Simulation summary

detailed balance with unit sticking on RPBE//rev-vdW-DF2 gives the MoF₅ adsorbate on Mo(111) (remark: the same calculation in rev-vdW-DF2 missed its lab check on binding energies; some starts fell apart, so it may be short-lived) a log10 of the thermal desorption rate constant k_des in s⁻¹ at 200 °C of -17.2, a log10 of the thermal desorption rate constant k_des in s⁻¹ at 300 °C of -10.9 and a log10 of the thermal desorption rate constant k_des in s⁻¹ at 400 °C of -6.5. detailed balance with unit sticking on rev-vdW-DF2 predicts that SiH₃CH₃ adsorbed on the NiSi (010) facet terminated by nickel and silicon (b axis shortest, c axis longest) (remark: this method missed its lab check on binding energies) has a log10 of the thermal desorption rate constant k_des in s⁻¹ at 200 °C of 7.5, a log10 of the thermal desorption rate constant k_des in s⁻¹ at 300 °C of 9.0 and a log10 of the thermal desorption rate constant k_des in s⁻¹ at 400 °C of 10.1.